First-principles data

vdW-DF3-opt2 gives tetragonal niobium monoselenide (P4/nmm) (remark: doubtful) a mean Fermi velocity of 3.646 10⁵ m/s.

r²SCAN gives Ti4CoCu (P4/mmm) (+1% biaxial strain in the (110) plane) a density of states within about 0.2 eV of the Fermi level of 0.614 states/eV per atom, a spin polarisation near the Fermi level of 4.09 %, a largest spin moment on one atom of 1.187 μB, an energy relative to the unstrained cell of 1.751 meV/atom and a mean in-plane stress, positive in tension of 2.025 GPa.